DFT results

Calculations on Ti$_3$CAsN in #164 with PBEsol+DMFT yield a largest lasting moment of a d shell in the paramagnet of 0.081 μB and a largest instantaneous moment of a d shell of 1.550 μB. With PBEsol+DMFT, we obtain for Pd2Co8Ni in C2/m a largest lasting moment of a d shell in the paramagnet of 1.270 μB, a largest instantaneous moment of a d shell of 1.770 μB and a mass enhancement of the quasiparticles of 3.282. Calculations on a (110) slab of Hf$_3$Fe$_2$In in #123 (thickness t = 12.9 Å) with PBEsol+DMFT yield a largest lasting moment of a d shell in the paramagnet of 0.284 μB, a largest instantaneous moment of a d shell of 1.760 μB and a mass enhancement of the quasiparticles of 1.188. Calculations on Nb6WAl in Pm-3 with PBEsol+DMFT yield a largest lasting moment of a d shell in the paramagnet of 0.050 μB and a largest instantaneous moment of a d shell of 1.736 μB. Calculations on Sc4TiSb5 in I4/mmm with PBEsol+DMFT yield a largest lasting moment of a d shell in the paramagnet of 0.390 μB, a largest instantaneous moment of a d shell of 1.655 μB and a mass enhancement of the quasiparticles of 1.252. Calculations on KFeCl3 in C2/m with PBEsol+DMFT yield a largest lasting moment of a d shell in the paramagnet of 3.819 μB and a largest instantaneous moment of a d shell of 3.844 μB. Calculations on a neutral O interstitial in CrZnSF5 in P1 (32-atom cell) with PBEsol+DMFT yield a largest lasting moment of a d shell in the paramagnet of 2.933 μB and a largest instantaneous moment of a d shell of 3.016 μB. With PBEsol+DMFT, we obtain for FeMn$_2$S$_4$ in #8 a largest lasting moment of a d shell in the paramagnet of 3.839 μB and a largest instantaneous moment of a d shell of 3.973 μB.